First-principles data

| crystal | symmetry | system | theory | remark | result |
|---|---|---|---|---|---|
| aqueous conversion of [Mo(OH)5(H2O)]⁻ (distorted octahedral, triplet) to [Mo(OH)5]⁻ (trigonal bipyramidal, triplet) | - | balanced with H2O(l) | ωB97M-V/SMD//B3LYP-D4 with no outer waters | not checked against measurements | standard Gibbs free energy change at 25 °C -12.1 kJ/mol |
| gas-phase dissociative electron attachment e⁻ + Sn(tBu)(NMe2) → Sn(tBu)⁻ + NMe2 | - | - | B2GP-PLYP-D3(BJ)//ωB97X-D3(BJ) | not checked against measurements | Eth (thermochemical, 0 K) 1.70 eV |
| pristine Cu(111) | - | bis(ethylcyclopentadienyl)ruthenium adsorbed on a full inhibitor layer of HCOOH (bound by HCOOH → CHO2* + ½ H2; 6.7 per nm²), less one molecule per cell,, 1.48 nm² supercell | transition-state theory on optB88-vdW//r2SCAN+rVV10 | not checked against measurements; with estimated vibrations | activation energy of non-dissociative desorption at 250 °C (Arrhenius) 1.04 eV; log10 of the first-order rate constant for molecular desorption in s⁻¹ at 150 °C 5.9; log10 of the first-order rate constant for molecular desorption in s⁻¹ at 250 °C 8.2; log10 of the first-order rate constant for molecular desorption in s⁻¹ at 350 °C 9.8 |
| short-circuited W(110)/Pca2_1-Hf0.5Zr0.5O2(001)/W(110) heterostructure | - | 8 cation planes thick, ordered alloy, bcc W strained to fit the film, abrupt single-domain model, polarization counted from cubic fluorite, with 1 O removed for each outermost cation at its top interface | TASK on r2SCAN+rVV10 geometries | not checked against measurements; such voltages were far off in lab checks, mostly with the wrong sign | built-in potential at zero displacement field (top minus bottom electron barrier) -0.82 V |
| aqueous cleavage of the B-O bond of B(OH)2-OSi(OH)3 (a cluster model of borosilicate glass) by HF with HCl | - | 3 additional explicit water molecules, 1 M preassociated etchant, associative pathway | ωB97M-V/C-PCM//B3LYP-D4 | this method missed its lab check | Gibbs free energy barrier at 25 °C (largest rise from the reactants or any preceding minimum) 36.7 kJ/mol; log10 of the Eyring rate constant per bond (s⁻¹) at 25 °C and 1 M preassociated etchant 6.4 |
| α-cristobalite SiO2(101) with 4.9 single silanols per nm² | - | ordered monolayer of the aminosilane C22H49NSi (O-H* + R-SiMe2(NMe2) → O-SiMe2R* + HNMe2, R = octadecyl), 2.45 molecules per nm², 2 per cell | rev-vdW-DF2 | this kind of calculation missed its lab check; such changes were mostly too negative | work function change upon coating (vacuum level shift, no band bending) -0.65 eV |
| BN | F-43m | pair made of a Si-for-B substitution and a vacancy on the N sublattice (SiB–VN), charge -2, atom: N with 3 B at 1.52 to 1.53 Å and 1 Si at 2.04 Å, 2.0 Å from the defect | r2SCAN meta-GGA | - | ground-state Bader charge of N -2.23 e; change in N Bader charge relative to the perfect crystal -0.04 e |
| pristine Ru(0001) | - | reaction Ru(cymene)(chd) → C16H21Ru* + H* (by C-H scission; Ru(cymene)(chd) = (1,3-cyclohexadiene)(p-cymene)ruthenium) at a full inhibitor layer of aniline (bound by aniline → C6H6N* + ½ H2; 1.9 per nm²), in-plane cell area 1.57 nm², pressure of the gas 10 Pa | transition-state theory on r2SCAN+rVV10 | not checked against measurements; assumes that the H is carried off; with estimated vibrations | log₁₀ of the net reaction rate per surface site (s⁻¹) at 150 °C, side reactions ignored 2.8; log₁₀ of the net reaction rate per surface site (s⁻¹) at 250 °C, side reactions ignored 1.7; log₁₀ of the net reaction rate per surface site (s⁻¹) at 350 °C, side reactions ignored 1.0 |
| gaseous TiCl3(OiPr) | - | name: trichloro(isopropoxo)titanium | ωB97M-V without VV10//ωB97X-D3(BJ) | not checked against measurements | mean electronic polarisability at zero frequency 18.2 Å3 |
| gaseous Ga(iPr)3 | - | name: triisopropylgallium | binary-encounter-Bethe (BEB) theory on Hartree-Fock orbitals with an ωB97M-V threshold | not checked against measurements | Maxwell-averaged electron ionisation rate coefficient ⟨σv⟩ at Te = 2 eV 8.5e-16 m³/s; Maxwell-averaged electron ionisation rate coefficient ⟨σv⟩ at Te = 3 eV 5.9e-15 m³/s; Maxwell-averaged electron ionisation rate coefficient ⟨σv⟩ at Te = 5 eV 3.6e-14 m³/s; Maxwell-averaged electron ionisation rate coefficient ⟨σv⟩ at Te = 10 eV 1.9e-13 m³/s |
| amorphous phase of In-Ga-Zn-O with 1:3:2 cation stoichiometry | - | Zn atom (neighbours O at 1.90, 1.92, 1.93 and 2.14 Å; nearest metal Zn at 2.84 Å; 2.73 Å from the defect) at interstitial H (charge +1; as a hydroxyl; nearest metals Ga at 2.5 Å, Zn at 2.7 Å, In at 2.8 Å, Ga at 3.4 Å and Ga at 3.4 Å) | r2SCAN meta-GGA | such values missed their lab check; a learned potential made the glass | ⁶⁷Zn C_Q 29.8 MHz; EFG asymmetry parameter η 0.59 |
| amorphous InGaZnO4 of low density (5.24 g/cm³) | - | O atom (bonded to 1 In, 1 Ga and 1 Zn at 1.84 to 2.18 Å), defect-free, quenched sample 2 | LAK on r2SCAN geometries | such values missed their lab check; a learned potential made the glass | ¹⁷O NMR quadrupolar coupling parameter C_Q -4.18 MHz |